Simulation summary

HSE06@PBE gives the (11$\bar{2}$0) surface plane of Cs$_2$PdC$_2$ (P$\bar{3}$m1) (11.5 Å film) a calculated band gap E$_g$ of 2.05 eV.